Simulation summary

Q: What does GGA-PBE give for IrWO5 in Pm?
A: The atomic volume is 13.4 Å3/atom.

Q: What does PET-MAD-S 1.6 (machine-learned potential) give for HgSnNP (11-20) in P3m1, #156 (7.9-Å-thick slab)?
A: The specific surface energy is 0.50 J/m².

Task: estimate the r²SCAN+D3(BJ) result for a P atom occupying a S lattice site in a sheet of In₆TeSe₃S₂ (substituted fraction x = 1/6) (remark: doubtful: it includes the strain energy of another functional's geometry).
Answer: substitution energy 2.12 eV

Task: estimate the r²SCAN result for SrAlInS4 in Ama2 (remark: doubtful: it includes the strain energy of another functional's geometry).
Answer: formation energy referenced to the Cccm phases of SrIn₂S₄ and SrAl₂S₄ 7.278 meV per atom

Task: estimate the r²SCAN result for Ti₂RuCu (110) in P4/mmm, #123 (8.6-Å-thick slab).
Answer: vacuum work function 4.34 eV

Task: estimate the optB88-vdW result for ordered Ba₀.₅Sr₀.₅O (110) in P4/mmm, #123 (5.4-Å-thick slab).
Answer: EA 1.59 eV

Task: estimate the r²SCAN+rVV10 result for ordered HfSe₀.₇₅S₁.₂₅ in Cm, #8.
Answer: computed bandgap energy 0.79 eV

Q: What does GGA-PBE give for the neutral Cr vacancy in Mo₃CrN₄ in P-6m2, #187 (supercell size: 32 atoms, reference: pure elements) (remark: doubtful: it includes the strain energy of another functional's geometry)?
A: The energy of formation is 1.27 eV.

Q: What does SCAN give for aluminium nitride (110) in F-43m, #216 (7.8-Å-thick slab)?
A: The computed bandgap energy is 2.69 eV.
In the lab, bulk AlN (zincblende, F-43m) shows a band gap of 5.34 eV.

Q: What does MACE-MPA-0 (machine-learned potential) give for ScNbO4 in C2/c?
A: The Debye temperature (elastic) is 466.6 K.

Q: What does GGA-PBEsol give for ferroelectric LiNbO3 in R3c?
A: The Hill shear modulus is 66.39 GPa, the isotropic Young's modulus in the Voigt–Reuss–Hill (VRH) scheme is 167.3 GPa, the C11 is 204.7 GPa, the C12 is 60.25 GPa, the C13 is 72.45 GPa and the C33 is 231.3 GPa.
Experiment gives it a shear modulus of 68 GPa, a Young's modulus of 170 GPa, a C11 of 203 GPa (single crystal, constant field), a C12 of 55 GPa (single crystal, 298 K), a C13 of 75.2 GPa (single crystal) and a C33 of 242.4 GPa (single crystal, constant electric field).

Q: What does GGA-PBE give for neutral H in an interstitial position in FeSi-type chromium monosilicide (32-atom simulation cell)?
A: The average DOS within approximately ±0.4 eV of the Fermi level is 0.934 states/eV per atom, the spin polarisation near the Fermi level is 6.20 %, the total spin magnetic moment of the cell is 3.827 μB and the maximum local spin moment is 0.398 μB.

Task: estimate the GGA-PBE result for ordered Hf₀.₅Zr₀.₅O₂ (010) in Cmmm, #65 (13.8-Å-thick slab).
Answer: EA 3.84 eV

Q: What does GGA-PBEsol give for potassium yttrium tetrafluoride (11-20) in R-3m, #166 (4.0-Å-thick slab)?
A: The average distance from each atom to its closest neighbor is 2.207 Å, the vertical distance between the film's topmost and bottommost nuclei is 2.566 Å and the minimum nearest-neighbour distance is 2.114 Å.

Task: estimate the r²SCAN result for HfTa₂C₃ (001) in Immm, #71 (14.4-Å-thick slab).
Answer: vacuum work function 4.16 eV

Q: What does LDA give for molybdenum hemicarbide (010) in Pbcn, #60 (12.1-Å-thick slab)?
A: The vacuum work function is 4.55 eV.
When Mo2C (phase not stated) is measured, the work function is 4.74 eV.